DFT results

compound & case & theory & remark & shortest adsorbate-surface H(ads)···Hf(surf) contact (non-bonded) [Å] & largest change in Pt–C bond distance upon adsorption [Å] \\
\hline
Pt(MeCp)Me3 adsorbed on aminated monoclinic HfO2(001), with 3.8 bridging NH2 and 3.8 bridging OH per nm² & adsorbed as the whole molecule, 0.95 per square nanometre & r²SCAN+rVV10 & the surface is metastable, as it has a lower form & 3.02 & 0.040 \\